Simulation summary

According to the bands' velocities (r2SCAN, with PBEsol's spin-orbit correction), tetragonal LuHfN2 [#123] (spin-orbit: if heavy) has a plasma energy in r2SCAN, with any correction for spin-orbit coupling of 6.72 eV. At the the bands' velocities (r2SCAN, with PBEsol's spin-orbit correction) level, BaCaAu4 [P6/mmm] shows a plasma energy in r2SCAN, with any correction for spin-orbit coupling of 4.43 eV.